First-principles data

## amorphous oxide with a metal composition of In:Ga:Zn = 1:3:2, O atom (bonded to 2 Ga and 2 Zn; 2.23 Å from the defect) at an O vacancy with one H 3.9 Å away (charge -1; as H on metal; the missing O was bonded to 1 Ga and 3 Zn; the metals nearest to the vacant site are Ga at 1.6 Å, Zn at 1.6 Å, Ga at 2.0 Å, Ga at 3.2 Å and Ga at 3.3 Å)
r2SCAN results
remark: not checked against measurements; a learned potential made the glass; it may ionize in a larger cell; metals trap two of the electrons, and in HSE06 such forms are almost never as stable as charge +1; without the cell's charged background, about 0.2 eV higher per unit of positive charge; with the core hole its sign may differ
initial-state oxygen 1s core-electron binding energy minus its mean value in the film without defects: -0.03 eV
initial-state ΔBE(O 1s) vs. the same atom without the defect: -0.08 eV

## non-crystalline InGaZnO4, O atom (bonded to 1 In, 1 Ga and 1 Zn; 2.98 Å from the defect) at interstitial H (charge -1; as H on metal; nearest metals Ga at 1.7 Å, Zn at 1.7 Å, Zn at 2.7 Å, Ga at 3.3 Å and Ga at 3.3 Å)
r2SCAN results
remark: not checked against measurements; a learned potential made the glass; usually not the lowest form at this charge; includes a lasting rearrangement of the glass; without the cell's charged background, about 0.2 eV higher per unit of positive charge; with the core hole its sign may differ
initial-state oxygen 1s core-electron binding energy minus its mean value in the film without defects: -0.07 eV
initial-state ΔBE(O 1s) vs. the same atom without the defect: -0.06 eV

## amorphous In-Ga-Zn oxide (In:Ga:Zn = 2:1:1), O atom (bonded to 1 In and 2 Ga; 2.70 Å from the defect) at an O vacancy holding one H (charge +1; as H on metal; the missing O was bonded to 3 In; nearest metals In at 1.9 Å, In at 2.1 Å, In at 2.3 Å, In at 3.1 Å and Ga at 3.3 Å)
r2SCAN results
remark: not checked against measurements; a learned potential made the glass; without the cell's charged background, about 0.2 eV higher per unit of positive charge; with the core hole its sign may differ
initial-state oxygen 1s core-electron binding energy minus its mean value in the film without defects: 0.20 eV
initial-state ΔBE(O 1s) vs. the same atom without the defect: 0.21 eV

## amorphous indium-zinc oxide (1:2 In:Zn), O atom (bonded to 1 In and 3 Zn; 3.65 Å from the defect) at an O vacancy (charge 0; the missing O was bonded to 5 Zn; nearest metals Zn at 1.7 Å, Zn at 1.8 Å, Zn at 2.0 Å, Zn at 2.1 Å and Zn at 2.5 Å)
r2SCAN results
remark: not checked against measurements; a learned potential made the glass; it may ionize in a larger cell; with the core hole its sign may differ
initial-state oxygen 1s core-electron binding energy minus its mean value in the film without defects: -0.33 eV
initial-state ΔBE(O 1s) vs. the same atom without the defect: -0.25 eV

## amorphous gallium-zinc oxide (5:1 Ga:Zn), O atom (bonded to 2 Ga and 1 Zn; 3.45 Å from the defect) at an O vacancy (charge +2; the missing O was bonded to 3 Ga; nearest metals Ga at 1.5 Å, Ga at 2.0 Å, Ga at 2.8 Å, Ga at 3.0 Å and Ga at 3.4 Å)
r2SCAN results
remark: not checked against measurements; a learned potential made the glass; without the cell's charged background, about 0.2 eV higher per unit of positive charge; with the core hole its sign may differ
initial-state oxygen 1s core-electron binding energy minus its mean value in the film without defects: -0.24 eV
initial-state ΔBE(O 1s) vs. the same atom without the defect: -0.24 eV

## amorphous In-Zn oxide (In:Zn = 2:1), O atom (bonded to 2 In and 2 Zn; 3.71 Å from the defect) at an O vacancy with one H 3.3 Å away (charge -1; as H on metal; the missing O was bonded to 3 In and 1 Zn; the metals nearest to the vacant site are In at 1.8 Å, In at 1.9 Å, In at 2.0 Å, In at 3.4 Å and In at 3.5 Å)
r2SCAN results
remark: not checked against measurements; a learned potential made the glass; metals trap two of the electrons, and in HSE06 such forms are almost never as stable as charge +1; without the cell's charged background, about 0.2 eV higher per unit of positive charge; with the core hole its sign may differ
initial-state oxygen 1s core-electron binding energy minus its mean value in the film without defects: -0.10 eV
initial-state ΔBE(O 1s) vs. the same atom without the defect: 0.05 eV

## amorphous In-Zn oxide (In:Zn = 1:3), O atom (bonded to 1 In and 3 Zn; 3.01 Å from the defect) at interstitial H (charge -1; as a hydroxyl; nearest metals Zn at 2.4 Å, Zn at 2.9 Å, In at 2.9 Å, Zn at 2.9 Å and In at 3.0 Å)
r2SCAN results
remark: not checked against measurements; a learned potential made the glass; it may ionize in a larger cell; metals trap two of the electrons, and in HSE06 such forms are almost never as stable as charge +1; includes a lasting rearrangement of the glass; without the cell's charged background, about 0.2 eV higher per unit of positive charge; with the core hole its sign may differ
initial-state oxygen 1s core-electron binding energy minus its mean value in the film without defects: 0.16 eV
initial-state ΔBE(O 1s) vs. the same atom without the defect: 0.09 eV

## amorphous indium-zinc oxide (1:1 In:Zn), O atom (bonded to 3 In and 1 Zn; 3.87 Å from the defect) at an O vacancy with one H 2.0 Å away (charge -1; as H on metal; the missing O was bonded to 1 In and 3 Zn; the metals nearest to the vacant site are In at 1.6 Å, Zn at 1.9 Å, Zn at 2.1 Å, Zn at 2.6 Å and Zn at 3.3 Å)
r2SCAN results
remark: not checked against measurements; a learned potential made the glass; it may ionize in a larger cell; metals trap two of the electrons, and in HSE06 such forms are almost never as stable as charge +1; without the cell's charged background, about 0.2 eV higher per unit of positive charge; with the core hole its sign may differ
initial-state oxygen 1s core-electron binding energy minus its mean value in the film without defects: 0.50 eV
initial-state ΔBE(O 1s) vs. the same atom without the defect: 0.07 eV

## amorphous indium-gallium oxide (2:1 In:Ga), O atom (of a hydroxyl; neighbours Ga at 1.98 Å (which has 5 O), In at 2.11 Å (6 O), In at 2.22 Å (6 O); H at 1.004 and 2.26 Å; 1.0 Å from the defect) at two interstitial H from a split H2 (charge 0; as one H on metal and a hydroxyl; the metals nearest to either H are In at 1.7 Å, Ga at 2.5 Å, In at 2.7 Å, In at 2.8 Å and In at 3.0 Å)
r2SCAN results
remark: not checked against measurements; a learned potential made the glass; with the core hole its sign may differ
initial-state oxygen 1s core-electron binding energy minus its mean value in the film without defects: 1.28 eV
initial-state ΔBE(O 1s) vs. the same atom without the defect: 1.41 eV

## amorphous oxide with a metal composition of In:Ga:Zn = 3:1:1, O atom (bonded to 2 In and 1 Zn; 3.42 Å from the defect) at interstitial H (charge -1; as a hydroxyl; nearest metals Zn at 2.6 Å, In at 2.9 Å, In at 2.9 Å, Ga at 3.0 Å and In at 3.1 Å)
r2SCAN results
remark: not checked against measurements; a learned potential made the glass; it may ionize in a larger cell; metals trap two of the electrons, and in HSE06 such forms are almost never as stable as charge +1; without the cell's charged background, about 0.2 eV higher per unit of positive charge; with the core hole its sign may differ
initial-state oxygen 1s core-electron binding energy minus its mean value in the film without defects: 0.12 eV
initial-state ΔBE(O 1s) vs. the same atom without the defect: 0.20 eV

## amorphous oxide with a metal composition of In:Ga:Zn = 1:4:1, O atom (bonded to 2 Ga and 2 Zn; 3.76 Å from the defect) at interstitial H (charge +1; as a hydroxyl; nearest metals Zn at 2.5 Å, Ga at 2.5 Å, Ga at 2.6 Å, Zn at 2.6 Å and Ga at 2.7 Å)
r2SCAN results
remark: not checked against measurements; a learned potential made the glass; without the cell's charged background, about 0.2 eV higher per unit of positive charge; with the core hole its sign may differ
initial-state oxygen 1s core-electron binding energy minus its mean value in the film without defects: 0.59 eV
initial-state ΔBE(O 1s) vs. the same atom without the defect: 0.06 eV

## amorphous indium-gallium oxide (1:2 In:Ga), O atom (bonded to 1 In and 2 Ga; 3.96 Å from the defect) at an O vacancy (charge +2; the missing O was bonded to 3 Ga; nearest metals Ga at 2.2 Å, Ga at 2.6 Å, Ga at 2.6 Å, Ga at 3.1 Å and Ga at 3.2 Å)
r2SCAN results
remark: not checked against measurements; a learned potential made the glass; includes a lasting rearrangement of the glass; without the cell's charged background, about 0.2 eV higher per unit of positive charge; with the core hole its sign may differ
initial-state oxygen 1s core-electron binding energy minus its mean value in the film without defects: -0.68 eV
initial-state ΔBE(O 1s) vs. the same atom without the defect: -0.36 eV